Relaxed structures from a DFT study of these cases:
- an O vacancy with added 2 H near the interface of amorphous HfO2 on amorphous SiO2
- an O vacancy near the interface of amorphous HfO2 on amorphous SiO2

They can include metastable forms and reference structures, such as a clean host or a free molecule. Learned potentials proposed many of the starting structures, and made any amorphous part.

A periodic cell (H2Hf40O149Si35, charge +4), relaxed in HSE06:
226
Lattice="11 0 0 0 11 0 0 0 24.3671" pbc="T T T"
O 6.983 3.653 0.108
Si 7.965 2.363 0.198
Hf 8.002 7.346 0.152
Hf 3.34 10.781 0.179
O 1.197 3.292 0.577
Hf 4.351 7.566 0.831
O 0.967 8.642 0.861
O 7.009 1.267 1.009
O 9.279 2.774 1.116
Hf 10.535 4.583 1.113
O 1.681 0.339 1.332
O 6.232 8.051 1.268
O 8.707 5.781 1.476
O 8.951 8.665 1.493
Hf 7.208 10.05 1.497
Hf 10.843 10.53 1.517
O 4.035 0.937 1.826
O 3.507 9.308 1.784
Hf 2.368 2.197 1.992
O 8.957 0.111 2.058
O 0.641 5.82 2.302
O 3.393 6.704 2.416
O 4.152 3.402 2.566
Hf 5.668 1.958 2.676
Hf 1.489 7.704 2.941
O 7.329 3.078 3.011
O 5.772 10.823 2.954
O 0.013 1.2 3.063
Hf 9.129 1.878 3.143
O 0.128 9.244 3.105
O 9.777 4.114 3.243
Hf 7.907 5.017 3.2
O 1.411 3.366 3.44
O 7.465 9.233 3.429
Hf 3.68 10.447 3.4
Hf 9.256 8.435 3.486
Hf 4.037 5.186 3.629
O 5.993 5.62 3.612
O 2.511 0.999 3.813
Hf 0.38 4.944 4.269
O 8.34 6.756 4.343
O 10.914 7.103 4.323
O 2.75 8.685 4.29
O 8.134 0.62 4.458
O 2.19 5.791 4.646
O 5.507 1.665 4.687
Hf 1.014 1.807 4.865
Hf 6.531 10.258 4.9
O 9.916 2.331 5.191
O 4.507 10.281 5.24
O 4.042 3.933 5.353
O 7.609 4.525 5.461
O 4.435 6.366 5.481
O 6.027 8.3 5.508
O 9.338 9.173 5.491
Hf 6.525 6.344 5.636
O 1.425 3.517 6.037
O 10.259 5.234 6.006
Hf 3.978 8.422 5.993
Hf 9.88 7.267 6.133
O 0.238 0.299 6.166
Hf 9.13 0.374 6.172
Hf 4.623 2.304 6.312
O 2.637 1.421 6.399
H 2.719 0.448 6.489
Hf 2.83 5.165 6.506
Hf 9.01 3.647 6.579
O 7.164 10.773 6.763
O 8.077 6.87 6.995
O 2.538 9.732 7.127
O 8.282 1.894 7.173
O 0.422 8.027 7.166
O 3.194 7.023 7.449
O 5.948 3.017 7.66
Hf 0.568 10.02 7.731
O 4.713 0.775 7.938
O 3.422 3.611 7.925
O 4.891 8.996 7.91
O 10.767 3.044 7.984
O 1.282 5.383 7.959
O 5.803 5.904 7.969
Hf 1.647 2.536 8.053
O 9.69 10.67 8.226
Hf 6.743 1.091 8.331
O 8.727 4.361 8.539
Hf 1.637 7.283 8.749
O 1.73 0.549 8.802
Hf 7.759 6.175 8.841
Hf 3.585 10.315 8.752
Hf 10.764 4.685 9.212
O 9.791 6.549 9.24
Hf 4.834 7.433 9.174
Hf 5.028 4.084 9.28
O 0.476 8.872 9.533
O 3.05 8.487 9.611
O 7.059 10.495 9.611
O 8.279 1.743 9.697
O 6.872 7.679 9.76
O 3.772 5.811 9.877
O 1.402 3.433 10.045
O 5.707 2.25 10.114
Hf 9.141 10.983 10.122
H 0.684 0.591 10.177
O 6.721 4.834 10.183
O 1.035 6.172 10.44
Hf 7.995 3.37 10.713
O 10.918 0.833 10.759
O 9.023 9.093 10.839
O 9.942 3.796 10.921
Hf 10.459 7.66 10.93
O 4.044 10.767 10.989
O 3.919 3.682 11.12
O 5.022 8.378 11.081
Hf 6.999 9.203 11.149
Hf 2.601 5.168 11.498
Hf 4.377 1.776 11.607
Hf 0.411 2.639 11.747
O 9.084 6.528 11.944
O 7.826 0.034 11.999
Si 4.218 9.449 11.993
O 2.371 1.709 12.268
O 7.909 2.601 12.476
O 0.533 7.804 12.544
O 1.074 4.275 12.87
O 3.012 9.001 12.906
Si 7.293 1.207 13.017
O 5.67 1.454 12.953
O 3.449 6.04 13.004
O 7.387 8.144 12.998
O 5.532 9.753 12.99
Si 8.532 6.996 13.371
O 0.254 1.901 13.566
Si 1.754 1.358 13.794
Si 0.221 7.519 14.101
Si 6.24 8.698 14.077
O 1.654 10.807 14.056
O 9.642 4.172 14.202
O 7.756 5.894 14.231
O 5.308 7.44 14.296
O 9.623 7.771 14.278
Si 0.243 4.479 14.373
Si 4.326 6.129 14.369
Si 2.349 9.411 14.356
O 7.727 0.87 14.514
O 5.089 4.707 14.53
O 0.537 6.034 14.58
O 2.763 2.07 14.801
O 1.199 8.469 14.934
Si 8.434 4.739 15.166
O 7.062 9.44 15.219
O 3.521 9.5 15.445
O 0.681 3.747 15.719
O 7.214 3.798 15.682
O 3.516 6.374 15.744
Si 7.772 10.85 15.755
Si 5.601 3.945 15.896
O 4.915 2.492 16.107
Si 3.386 2.017 16.316
O 9.276 10.818 16.344
O 9.193 5.374 16.427
O 3.131 0.561 16.924
O 0.339 1.398 16.866
O 6.858 0.318 16.98
Si 3.431 9.992 17.005
Si 0.892 2.923 17.102
O 5.074 4.826 17.156
Si 4.24 6.226 17.205
O 2.503 2.973 17.272
O 5.372 7.352 17.436
Si 10.07 0.621 17.528
O 4.837 9.856 17.683
O 2.442 9.064 17.871
Si 8.979 5.703 17.996
O 7.679 6.576 18.181
Si 6.233 10.41 18.153
O 9.193 1.781 18.274
O 3.129 6.494 18.342
O 0.166 3.473 18.441
O 10.251 6.524 18.529
O 7.084 9.073 18.485
Si 6.509 7.557 18.572
O 10.481 10.586 18.698
O 8.727 4.329 18.792
Si 2.637 7.908 19.008
Si 9.708 3.097 19.085
O 6.041 0.312 19.45
O 1.247 7.675 19.733
Si 10.723 7.238 19.887
O 5.966 7.182 20.055
O 3.685 8.397 20.159
Si 9.92 10.177 20.165
O 9.874 8.57 20.253
O 8.452 10.776 20.436
Si 7.051 0.525 20.668
O 9.685 2.887 20.709
O 7.218 2.108 20.838
O 10.563 6.178 21.113
Si 4.751 7.563 21.053
O 10.89 10.817 21.301
Si 8.366 2.873 21.659
O 3.968 6.274 21.651
O 6.35 10.938 21.99
O 7.811 4.333 22.079
O 5.409 8.465 22.267
Si 0.379 0.299 22.738
O 0.961 1.826 22.671
O 2.559 4.113 22.733
O 5.178 4.205 22.666
Si 10.627 6.564 22.672
Si 3.857 5.137 22.812
O 0.95 7.535 22.798
Si 6.148 9.719 22.981
O 8.544 2.049 23.079
O 9.355 7.394 23.147
O 1.67 10.254 23.139
Si 6.649 4.609 23.181
Si 1.944 2.826 23.496
O 10.73 5.303 23.7
O 6.694 6.126 23.675
Si 1.589 8.647 23.716
O 3.201 8.605 23.839
O 7.492 9.328 23.814
O 10.42 10.998 23.98
O 3.089 1.867 24.151
O 3.874 5.906 24.232
O 5.276 10.298 24.25

A periodic cell (H2Hf40O149Si35, charge +3, net moment 1 μB), relaxed in HSE06:
226
Lattice="11 0 0 0 11 0 0 0 24.3671" pbc="T T T"
O 6.997 3.681 0.12
Hf 8.002 7.375 0.149
Si 7.966 2.378 0.217
Hf 3.322 10.799 0.201
O 1.206 3.318 0.54
Hf 4.331 7.612 0.835
O 0.922 8.74 0.794
O 6.997 1.286 1.01
O 9.287 2.78 1.125
Hf 10.563 4.597 1.132
O 6.22 8.071 1.255
O 1.672 0.383 1.365
O 8.699 5.8 1.452
O 8.933 8.675 1.496
Hf 7.202 10.071 1.509
Hf 10.853 10.52 1.522
O 4.031 0.963 1.834
O 3.513 9.354 1.797
O 8.952 0.12 2.033
Hf 2.376 2.247 1.982
O 0.621 5.856 2.288
O 3.386 6.743 2.407
O 4.141 3.438 2.55
Hf 5.657 1.981 2.686
O 7.318 3.091 2.995
O 5.767 10.849 2.965
Hf 9.132 1.874 3.142
Hf 7.881 5.034 3.15
Hf 1.501 7.649 3.071
O 0.128 9.192 3.092
O 10.977 1.132 3.156
O 1.302 3.37 3.301
O 9.739 4.145 3.253
O 7.462 9.243 3.425
Hf 3.656 10.496 3.426
Hf 9.249 8.416 3.49
Hf 4.022 5.222 3.622
O 5.968 5.649 3.575
O 2.53 1.09 3.868
Hf 0.358 4.935 4.295
O 8.297 6.747 4.326
O 2.75 8.734 4.32
O 10.869 7.095 4.37
O 8.127 0.632 4.452
O 2.155 5.93 4.558
O 5.488 1.713 4.686
Hf 0.987 1.876 4.904
Hf 6.531 10.264 4.901
O 9.896 2.353 5.199
O 4.513 10.314 5.246
O 3.958 3.944 5.318
O 7.514 4.51 5.429
O 4.417 6.373 5.47
O 6.016 8.316 5.502
O 9.309 9.158 5.481
Hf 6.498 6.363 5.606
O 1.316 3.751 5.763
O 10.173 5.239 6.019
Hf 3.971 8.449 6.021
O 0.241 0.26 6.12
Hf 9.148 0.374 6.161
Hf 9.851 7.273 6.17
Hf 4.583 2.331 6.308
H 2.627 0.566 6.543
O 2.549 1.544 6.516
Hf 8.915 3.677 6.507
Hf 2.737 5.168 6.475
O 7.186 10.767 6.755
O 8.034 6.851 6.992
O 2.564 9.742 7.128
O 8.302 1.893 7.167
O 0.412 8.024 7.175
O 3.164 7.029 7.428
O 5.94 3.027 7.62
Hf 0.589 10.016 7.707
O 4.736 0.769 7.87
O 3.399 3.661 7.893
O 4.904 8.985 7.92
O 1.245 5.423 7.958
O 5.776 5.874 7.992
O 0.066 2.923 8.13
O 9.696 10.64 8.193
Hf 6.757 1.095 8.306
Hf 1.888 2.365 8.517
O 8.786 4.319 8.464
Hf 7.772 6.14 8.849
Hf 1.637 7.288 8.769
Hf 3.608 10.335 8.794
O 1.735 0.373 8.864
Hf 5.037 4.102 9.244
Hf 10.794 4.623 9.204
Hf 4.831 7.421 9.169
O 9.775 6.506 9.25
O 3.057 8.487 9.613
O 0.447 8.852 9.552
O 7.051 10.487 9.595
O 8.349 1.696 9.663
O 6.878 7.668 9.73
O 3.729 5.818 9.868
O 5.864 2.321 10.106
Hf 9.149 10.933 10.086
O 6.751 4.84 10.166
O 1.427 3.532 10.282
O 1.025 6.176 10.457
Hf 7.907 3.28 10.706
H 0.635 0.252 10.849
O 9.002 9.048 10.825
O 10.849 0.811 10.927
O 9.876 3.758 10.912
Hf 10.446 7.619 10.932
O 4.02 10.676 11.012
O 4.003 3.732 11.134
O 5.032 8.308 11.108
Hf 6.989 9.185 11.135
Hf 4.284 1.775 11.449
Hf 2.593 5.136 11.483
Hf 0.307 2.69 11.877
O 9.092 6.498 11.982
Si 4.215 9.38 12.013
O 7.813 10.982 11.986
O 2.338 1.769 12.28
O 7.884 2.55 12.489
O 0.495 7.828 12.566
O 5.608 1.374 12.795
O 3.019 8.903 12.935
Si 7.214 1.152 12.967
O 1.024 4.294 12.961
O 3.425 5.991 13.03
O 7.366 8.111 12.994
O 5.511 9.71 13.018
Si 8.52 6.985 13.389
O 0.263 1.877 13.669
Si 1.79 1.388 13.815
O 1.792 10.826 14.021
Si 0.184 7.561 14.122
Si 6.226 8.654 14.082
O 9.641 4.159 14.263
O 7.751 5.883 14.261
O 5.303 7.392 14.316
O 9.585 7.794 14.301
Si 4.306 6.091 14.382
Si 2.371 9.389 14.363
O 7.604 0.832 14.487
Si 0.232 4.527 14.45
O 5.078 4.676 14.569
O 0.498 6.088 14.647
O 2.762 2.126 14.836
O 1.151 8.538 14.943
Si 8.419 4.733 15.202
O 7.047 9.392 15.235
O 3.525 9.434 15.479
O 7.206 3.791 15.73
Si 7.71 10.836 15.736
O 0.688 3.806 15.797
O 3.498 6.349 15.762
Si 5.591 3.933 15.937
O 4.909 2.482 16.173
Si 3.375 2.012 16.345
O 9.216 10.86 16.332
O 9.178 5.377 16.46
O 3.102 0.534 16.891
O 0.299 1.418 16.875
O 6.787 0.303 16.956
Si 3.404 9.969 17.02
Si 0.882 2.926 17.143
O 5.069 4.828 17.192
Si 4.231 6.226 17.218
O 2.491 2.936 17.332
O 5.359 7.36 17.435
Si 10.019 0.645 17.521
O 4.782 9.857 17.762
O 2.401 9.056 17.885
Si 8.965 5.717 18.024
O 7.665 6.59 18.199
Si 6.198 10.419 18.161
O 9.153 1.807 18.279
O 3.126 6.499 18.361
O 0.156 3.465 18.487
O 10.236 6.542 18.547
O 7.065 9.09 18.484
Si 6.492 7.574 18.574
O 10.429 10.604 18.687
O 8.719 4.349 18.832
Si 2.622 7.908 19.026
Si 9.689 3.104 19.11
O 6.039 0.347 19.443
O 1.238 7.666 19.757
Si 10.709 7.25 19.909
O 5.952 7.207 20.058
O 3.667 8.412 20.172
Si 9.9 10.199 20.168
O 9.871 8.592 20.261
O 8.43 10.784 20.45
Si 7.034 0.544 20.675
O 9.675 2.877 20.728
O 7.205 2.126 20.85
O 10.54 6.19 21.13
Si 4.742 7.585 21.063
O 10.873 10.852 21.292
O 3.972 6.286 21.649
Si 8.356 2.878 21.678
O 6.317 10.956 21.985
O 7.815 4.345 22.084
O 5.4 8.486 22.272
O 0.969 1.865 22.631
Si 0.385 0.339 22.726
O 2.576 4.134 22.718
O 5.186 4.223 22.679
Si 10.632 6.592 22.688
Si 3.866 5.159 22.82
O 0.958 7.565 22.768
Si 6.132 9.744 22.989
O 8.529 2.055 23.092
O 1.685 10.303 23.094
Si 6.658 4.63 23.191
O 9.364 7.435 23.151
Si 1.954 2.846 23.474
O 10.74 5.337 23.717
O 6.704 6.152 23.657
Si 1.572 8.7 23.682
O 3.183 8.642 23.838
O 7.483 9.36 23.81
O 10.446 0.053 23.983
O 3.088 1.878 24.134
O 3.88 5.938 24.232
O 5.258 10.321 24.251

A periodic cell (H2Hf40O149Si35, charge +2), relaxed in HSE06:
226
Lattice="11 0 0 0 11 0 0 0 24.3671" pbc="T T T"
Si 8.012 2.353 0.231
O 7.031 3.662 0.167
Hf 8.04 7.376 0.165
Hf 3.318 10.767 0.208
O 1.21 3.261 0.595
O 0.815 8.706 0.628
Hf 4.345 7.612 0.866
O 7.038 1.229 0.956
O 9.328 2.777 1.129
Hf 10.607 4.608 1.131
O 1.633 0.259 1.336
O 6.249 8.08 1.284
O 8.753 5.734 1.361
Hf 10.832 10.369 1.417
O 8.992 8.658 1.529
Hf 7.267 10.064 1.54
O 3.514 9.31 1.821
O 3.975 0.907 1.882
O 9.029 0.123 2.059
Hf 2.219 2.098 2.107
O 0.599 5.868 2.355
O 3.385 6.715 2.422
O 4.14 3.367 2.524
Hf 5.654 1.95 2.647
O 5.837 10.831 2.945
O 7.381 2.961 2.974
Hf 7.88 4.922 3.009
O 0.163 1.342 3.073
O 0.192 9.107 3.074
Hf 9.255 1.856 3.178
Hf 1.581 7.582 3.224
O 9.774 4.118 3.257
O 1.479 3.448 3.436
O 5.954 5.52 3.433
O 7.581 9.273 3.461
Hf 3.712 10.459 3.456
Hf 3.994 5.116 3.58
Hf 9.327 8.354 3.577
O 2.543 1.002 3.965
O 8.253 6.663 4.1
Hf 0.344 4.937 4.361
O 2.826 8.723 4.371
O 8.282 0.594 4.533
O 10.883 7.075 4.545
O 5.481 1.697 4.641
O 2.17 5.97 4.588
Hf 6.64 10.28 4.925
Hf 1.097 1.927 5.076
O 4.629 10.275 5.227
O 9.988 2.37 5.257
O 3.938 3.962 5.297
O 7.509 4.452 5.337
O 4.525 6.362 5.435
Hf 6.597 6.355 5.389
O 6.136 8.312 5.444
O 9.345 9.032 5.581
O 1.31 3.859 5.841
Hf 4.125 8.402 6.02
O 10.138 5.227 6.098
O 0.313 0.232 6.194
Hf 9.244 0.356 6.284
Hf 4.528 2.31 6.259
Hf 9.964 7.262 6.419
Hf 8.874 3.668 6.492
Hf 2.779 5.2 6.501
H 2.834 10.725 6.516
O 2.558 1.715 6.565
O 7.286 10.702 6.834
O 7.986 6.742 6.932
O 2.742 9.89 7.005
O 8.334 1.881 7.195
O 0.601 8.085 7.235
O 3.213 7.053 7.426
O 4.782 0.754 7.643
O 5.948 2.996 7.604
O 3.446 3.756 7.946
O 1.26 5.464 7.946
O 4.975 8.942 7.86
Hf 0.736 10.047 7.859
O 0.118 2.887 8.124
O 5.698 5.833 8.161
Hf 6.711 1.1 8.284
O 9.851 10.669 8.292
Hf 1.962 2.33 8.472
O 8.75 4.275 8.49
Hf 7.727 6.144 8.847
O 1.926 0.354 8.883
Hf 1.721 7.241 8.885
Hf 3.928 10.451 8.935
O 9.768 6.578 8.997
Hf 10.812 4.603 9.145
Hf 5.087 4.093 9.224
Hf 4.787 7.452 9.166
O 3.039 8.681 9.448
H 3.625 1.715 9.626
O 0.461 8.819 9.611
O 8.273 1.488 9.673
O 6.828 7.714 9.691
O 6.087 10.573 9.671
O 3.447 6.059 9.915
O 5.931 2.389 10.101
O 6.812 4.84 10.205
Hf 9.434 0.008 10.252
O 1.463 3.547 10.267
O 0.863 6.122 10.463
Hf 7.968 3.241 10.595
O 8.896 9.085 10.637
O 9.909 3.772 10.847
Hf 10.348 7.618 10.828
O 10.905 0.906 11.019
Hf 6.873 9.281 11.023
O 4.035 3.825 11.062
O 4.92 8.382 11.108
O 3.847 10.761 11.182
Hf 4.316 1.845 11.478
Hf 2.511 5.123 11.496
Hf 0.327 2.652 11.83
O 8.942 6.499 11.81
O 7.813 10.972 11.874
Si 4.125 9.428 12.079
O 2.435 1.969 12.348
O 8.015 2.52 12.402
O 0.381 7.836 12.473
O 5.69 1.442 12.779
Si 7.283 1.167 12.894
O 7.249 8.115 12.873
O 0.983 4.365 12.954
O 3.389 5.968 13.046
O 2.965 8.843 12.998
O 5.432 9.756 13.066
Si 8.397 6.969 13.235
O 0.317 1.942 13.693
Si 1.848 1.496 13.833
Si 0.072 7.609 14.034
Si 6.189 8.655 14.037
O 1.947 10.928 13.988
O 7.672 5.854 14.131
O 9.458 7.776 14.156
O 9.619 4.207 14.275
O 5.274 7.395 14.327
O 7.689 0.782 14.396
Si 0.211 4.593 14.428
Si 4.266 6.096 14.387
Si 2.289 9.431 14.37
O 5.034 4.678 14.6
O 0.439 6.171 14.63
O 0.95 8.688 14.838
O 2.78 2.22 14.902
Si 8.369 4.789 15.152
O 7.071 9.361 15.172
O 3.373 9.386 15.558
O 7.187 3.825 15.721
Si 7.723 10.808 15.668
O 0.675 3.899 15.802
O 3.475 6.368 15.78
Si 5.576 3.961 15.966
O 4.908 2.513 16.267
O 9.211 10.849 16.311
Si 3.364 2.055 16.405
O 9.063 5.522 16.402
O 0.266 1.468 16.834
O 6.757 0.289 16.853
O 3.077 0.566 16.919
Si 0.85 2.978 17.12
Si 3.348 9.996 17.066
O 5.074 4.876 17.216
Si 4.232 6.271 17.222
O 2.452 2.971 17.376
O 5.369 7.401 17.418
Si 10.008 0.663 17.484
O 4.757 9.887 17.76
Si 8.922 5.75 17.991
O 2.369 9.122 17.999
Si 6.188 10.456 18.105
O 9.12 1.804 18.25
O 7.655 6.634 18.292
O 3.15 6.556 18.383
O 0.108 3.49 18.466
O 10.22 6.526 18.525
O 7.052 9.134 18.464
Si 6.47 7.624 18.584
O 10.438 10.622 18.645
O 8.666 4.345 18.733
Si 9.638 3.117 19.066
Si 2.605 7.929 19.085
O 6.079 0.412 19.373
O 1.214 7.615 19.765
Si 10.676 7.235 19.894
O 5.908 7.266 20.058
Si 9.913 10.213 20.128
O 9.867 8.604 20.22
O 3.614 8.412 20.272
O 8.448 10.807 20.42
Si 7.034 0.531 20.65
O 9.621 2.906 20.685
O 7.172 2.106 20.904
O 10.477 6.18 21.115
Si 4.721 7.57 21.111
O 10.898 10.869 21.238
Si 8.342 2.878 21.685
O 3.988 6.237 21.668
O 6.308 10.857 21.911
O 7.804 4.34 22.107
O 5.404 8.424 22.337
O 0.961 1.869 22.642
O 1.004 7.54 22.649
Si 0.404 0.332 22.685
O 5.2 4.2 22.746
Si 10.667 6.578 22.67
O 2.593 4.101 22.783
Si 3.876 5.133 22.866
Si 6.141 9.714 23.001
O 1.709 10.294 23.021
O 8.567 2.067 23.093
Si 6.673 4.618 23.244
O 9.412 7.421 23.177
Si 1.966 2.802 23.526
Si 1.577 8.684 23.588
O 10.831 5.335 23.705
O 6.728 6.14 23.706
O 7.504 9.354 23.819
O 10.438 0.018 23.917
O 3.174 8.623 23.851
O 3.083 1.793 24.124
O 5.255 10.312 24.234
O 3.893 5.94 24.258

A periodic cell (H2Hf40O149Si35, charge +1, net moment 1 μB), relaxed in HSE06:
226
Lattice="11 0 0 0 11 0 0 0 24.3671" pbc="T T T"
O 7.013 3.684 0.085
Si 7.977 2.377 0.202
Hf 8.017 7.368 0.161
Hf 3.341 10.802 0.195
O 1.209 3.288 0.565
O 0.906 8.743 0.744
Hf 4.334 7.612 0.855
O 7.01 1.276 0.959
O 9.293 2.789 1.101
Hf 10.563 4.601 1.139
O 6.236 8.051 1.223
O 1.68 0.329 1.308
O 8.699 5.807 1.471
O 8.976 8.698 1.459
Hf 7.231 10.095 1.488
Hf 10.851 10.501 1.497
O 3.548 9.35 1.79
O 4.011 0.954 1.854
O 8.969 0.133 2.033
Hf 2.286 2.167 2.062
O 0.633 5.847 2.276
O 3.397 6.727 2.409
O 4.118 3.417 2.546
Hf 5.645 1.996 2.709
O 5.824 10.866 2.947
O 0.068 1.246 3.005
O 7.347 3.06 2.985
Hf 9.185 1.881 3.15
Hf 1.535 7.631 3.118
O 0.151 9.187 3.073
O 9.769 4.131 3.231
Hf 7.886 5.014 3.195
O 1.401 3.402 3.391
O 7.472 9.195 3.359
Hf 3.712 10.487 3.429
Hf 9.272 8.387 3.465
Hf 3.996 5.17 3.645
O 5.96 5.574 3.603
O 2.506 1.012 3.9
Hf 0.362 4.947 4.31
O 8.305 6.728 4.32
O 2.802 8.732 4.298
O 8.172 0.619 4.445
O 10.867 7.101 4.356
O 2.147 5.977 4.553
O 5.385 1.743 4.663
Hf 6.62 10.2 4.885
Hf 1.055 1.899 5.02
O 9.95 2.349 5.191
O 4.618 10.264 5.201
O 3.911 3.965 5.333
O 7.575 4.486 5.435
O 9.259 9.152 5.422
O 4.421 6.369 5.484
O 6.079 8.256 5.506
Hf 6.492 6.29 5.665
O 1.281 3.845 5.805
O 10.159 5.268 6.005
Hf 4.048 8.417 6.002
O 0.234 0.252 6.095
Hf 9.168 0.368 6.188
Hf 9.828 7.278 6.162
Hf 4.47 2.3 6.337
H 2.662 10.771 6.34
O 2.494 1.687 6.537
Hf 2.711 5.207 6.524
Hf 8.981 3.651 6.554
O 7.206 10.721 6.744
O 2.592 9.935 6.833
O 8.034 6.849 7.002
O 8.258 1.892 7.123
O 0.369 8.036 7.154
O 3.105 7.112 7.398
O 5.865 3.003 7.637
O 4.712 0.708 7.821
Hf 0.564 9.998 7.759
O 3.371 3.733 7.924
O 4.801 8.983 7.906
O 1.213 5.491 7.971
O 5.768 5.899 7.95
O 10.997 2.981 8.053
O 9.676 10.661 8.196
Hf 6.704 1.05 8.282
Hf 1.836 2.351 8.416
O 8.758 4.325 8.474
O 1.671 0.376 8.81
Hf 1.609 7.381 8.787
Hf 3.492 10.344 8.822
Hf 7.748 6.147 8.862
Hf 10.793 4.656 9.218
Hf 4.809 7.435 9.199
Hf 5.005 4.09 9.258
O 9.728 6.505 9.288
H 3.371 1.749 9.645
O 8.27 1.679 9.62
O 0.335 8.845 9.593
O 6.926 10.491 9.598
O 6.847 7.678 9.722
O 3.069 8.49 9.703
O 3.732 5.825 9.868
O 5.819 2.329 10.121
O 6.731 4.839 10.149
Hf 9.211 10.988 10.14
O 1.401 3.543 10.233
O 0.997 6.197 10.474
Hf 7.915 3.277 10.663
O 10.683 0.92 10.948
O 9.863 3.787 10.903
Hf 10.409 7.633 10.948
O 8.962 9.071 10.852
O 4.016 10.679 10.997
Hf 6.971 9.232 11.11
O 3.967 3.743 11.153
O 5.033 8.293 11.154
Hf 4.269 1.784 11.452
Hf 2.527 5.127 11.483
Hf 0.286 2.58 11.771
O 7.762 0.017 11.986
O 9.044 6.516 12.017
Si 4.184 9.387 12.002
O 2.342 1.75 12.293
O 7.833 2.592 12.47
O 0.469 7.842 12.583
O 5.571 1.407 12.839
O 1.016 4.309 12.914
O 2.97 8.954 12.929
Si 7.18 1.195 12.959
O 3.39 6.01 13.025
O 7.335 8.149 13.02
O 5.452 9.743 13.041
Si 8.484 7.024 13.413
O 0.255 1.952 13.669
Si 1.756 1.407 13.807
Si 0.157 7.553 14.126
Si 6.182 8.688 14.077
O 1.699 10.849 14.085
O 9.604 4.163 14.25
O 7.725 5.925 14.306
O 5.266 7.418 14.331
O 9.562 7.818 14.33
Si 0.212 4.502 14.375
Si 4.273 6.113 14.365
Si 2.317 9.415 14.355
O 7.592 0.872 14.484
O 5.055 4.7 14.566
O 0.445 6.069 14.632
O 2.752 2.114 14.84
O 1.141 8.513 14.957
Si 8.406 4.747 15.193
O 6.995 9.43 15.244
O 3.482 9.471 15.47
O 7.187 3.808 15.728
Si 7.688 10.863 15.718
O 0.666 3.812 15.756
O 3.473 6.358 15.76
Si 5.574 3.952 15.923
O 4.894 2.502 16.177
Si 3.358 2.028 16.34
O 9.201 10.866 16.314
O 9.169 5.361 16.469
O 3.103 0.562 16.935
O 0.287 1.428 16.858
O 6.797 0.33 16.969
Si 3.392 9.992 17.009
Si 0.86 2.947 17.099
O 5.055 4.84 17.189
Si 4.216 6.236 17.203
O 2.467 2.961 17.316
O 5.346 7.368 17.428
Si 10.006 0.653 17.495
O 4.788 9.859 17.721
O 2.402 9.079 17.895
Si 8.953 5.716 18.021
Si 6.193 10.424 18.147
O 7.654 6.594 18.193
O 9.14 1.815 18.257
O 0.134 3.483 18.449
O 3.119 6.51 18.356
O 10.219 6.548 18.549
O 7.053 9.091 18.48
Si 6.478 7.576 18.564
O 10.42 10.613 18.665
O 8.702 4.356 18.843
Si 2.618 7.919 19.021
Si 9.679 3.108 19.087
O 6.021 0.333 19.443
O 1.231 7.668 19.743
Si 10.703 7.254 19.908
O 5.938 7.2 20.045
O 3.662 8.414 20.172
Si 9.905 10.213 20.152
O 9.876 8.605 20.253
O 8.427 10.784 20.428
Si 7.029 0.537 20.665
O 9.681 2.864 20.703
O 7.209 2.118 20.83
O 10.536 6.196 21.127
Si 4.736 7.582 21.062
O 10.879 10.877 21.265
O 3.962 6.283 21.643
Si 8.365 2.869 21.659
O 7.822 4.338 22.042
O 6.323 10.95 21.977
O 5.405 8.489 22.252
O 0.972 1.872 22.633
Si 0.4 0.341 22.711
O 2.586 4.128 22.745
O 5.199 4.232 22.651
Si 10.647 6.595 22.691
O 0.982 7.559 22.736
Si 3.875 5.156 22.824
Si 6.145 9.736 22.986
O 1.7 10.3 23.048
O 8.542 2.056 23.07
Si 6.676 4.632 23.162
O 9.384 7.442 23.154
Si 1.969 2.829 23.502
O 6.744 6.156 23.607
O 10.753 5.336 23.709
Si 1.585 8.703 23.655
O 3.194 8.639 23.831
O 7.501 9.352 23.787
O 10.448 0.042 23.951
O 3.111 1.843 24.097
O 3.91 5.942 24.225
O 5.281 10.315 24.246
